First-principles data

## RbNaLi6Si2O8(001) surface (space group C2/m), Rb termination above 2 O, from the bulk band edges
HSE06 results
electron affinity χ: -1.71 eV